{"formula": "HfGeO₄", "sg": "I4̄m2", "xc": "SevenNet-0 (machine-learned potential)", "remark": "without LO-TO splitting", "top zone-centre optical mode [cm^-1]": 698}
{"formula": "Pb₃Hg₂S₅", "sg": "C2/m", "xc": "GGA-PBEsol", "ΔE_f [eV atom⁻¹]": -0.34}
{"formula": "TeAsBr", "sg": "C2/m", "xc": "DFT-LDA", "theoretical lowest direct band-gap energy E_dir [eV]": 0.740}
{"formula": "Hf₃CN₂", "sg": "C2/m", "case": "C2/m ordering, 50% unlike pairs", "xc": "r²SCAN", "mean atomic volume [A^3/atom]": 11.8}
{"formula": "Cu₂ZnPbSe₄", "sg": "I4̄2m", "xc": "r²SCAN", "mean atomic volume [A^3/atom]": 23.9}
{"formula": "Co₃PtN", "sg": "P4̄m2", "xc": "GGA-PBEsol", "remark": "not the ground state", "DOS within ~0.4 eV of E_F [states/eV per atom]": 1.648, "highest spin moment of any atom [Bohr magnetons]": 1.057, "orbital contribution to the magnetic moment of the most magnetic element [Bohr magnetons]": 0.033, "maximum phonon frequency at Γ (simulation cell) [cm^-1]": 539.4}
{"formula": "rock-salt SnTe", "case": "uniaxial [001] strain of -2.4%, laterally clamped", "xc": "OFR2", "strain energy [meV/atom]": 7.619, "uniaxial stress (+ tensile, − compressive) [GPa]": -3.573}
{"formula": "Ag₅In₂", "sg": "Cccm", "xc": "r²SCAN", "mean atomic volume [A^3/atom]": 19.2}
{"formula": "Hf₂CoGe", "sg": "P2₁/m", "xc": "SevenNet-0 (machine-learned potential)", "remark": "doubtful: it relaxed to a cell whose proportions differ from the given one's by over 8%", "ΔE_f [eV atom⁻¹]": -0.62}
{"formula": "GePS", "sg": "C2/m", "xc": "SCAN+rVV10", "theoretical E_gap [eV]": 0.00}
{"formula": "Sr₂VGeO₆", "sg": "Fm3̄m", "case": "applied [001]–[110] shear of +0.75%", "xc": "GGA-PBEsol", "DOS within ~0.2 eV of E_F [states/eV per atom]": 0.426, "degree of spin polarisation around E_F [%]": 100, "highest spin moment of any atom [Bohr magnetons]": 0.967, "strain energy [meV/atom]": 0.245, "shear stress component [GPa]": 0.948}
{"formula": "BaSr₃O₈", "sg": "Fmmm", "case": "-1% [001] uniaxial strain", "xc": "HSE", "unit cell dimension a [Å]": 8.577, "lattice constant b [Å]": 8.980, "cell parameter along the c axis [Å]": 9.903, "calculated density [g/cc]": 4.600, "average distance from each atom to its closest neighbor [Å]": 1.846, "d_min(Sr–first shell) [Å]": 2.521}